Computed values

M08-SO predicts that ordered Mg1.75Zn0.25Si in P-43m has a theoretical E_gap of 1.7 eV.

DFT-r2SCAN predicts that In2PAs in P3m1 (-2.4% biaxial strain in the (0001) plane) has a relative change in the (0001) interplanar spacing of 1.329 %.

DFT-PBEsol gives TiTaGe in P4/nmm a minimum optical phonon frequency ω_min at the Γ point (imaginary modes negative) of 71.77 cm⁻¹.

DFT-r2SCAN predicts that SnGe3 in R-3m has a volume of 26 Å^3/atom.

DFT (LDA) predicts that Y3ScC2Se2 in P3m1 has a DOS within ~0.2 eV of E_F of 0.075 states/eV per atom.

MACE-MPA-0 (machine-learned potential) predicts that ScRh2NiB in P4/mmm (-3% biaxial strain parallel to (110)) has a minimum optical phonon frequency ω_min at the Γ point (imaginary modes negative) of 71.36 cm⁻¹.

WC gives CsAgTe in P63/mmc (remark: doubtful: it includes the strain energy of another functional's geometry) an enthalpy of formation of -0.6 eV per atom.

DFT-PBEsol gives Be5Ti in P6/mmm (lattice parameters set to Be5Hf values) an ab-plane electron-phonon resistivity at 300 K of 29.92 uOhm cm, a phonon contribution to the c-axis resistivity at 300 K of 30.06 uOhm cm, a dimensionless electron–phonon coupling λ_el-ph of 0.311 and an electron mean free path λ (300 K) of 7.526 nm.